Computed values

| Crystal | Space group | Method | Computed min. direct gap [eV] | Computed SOC-corrected band gap [eV] | Computed direct gap Eg,dir with spin-orbit coupling included [eV] |
|---|---|---|---|---|---|
| Ag5HgSbO6 | P-31c | DFT-HSE06 | 0.67 | 0.64 | 0.64 |